DFT-LDA gives C6H11NS5 (P1) (remark: doubtful) a harmonic mean of the directional hole effective masses of 3.244 m₀.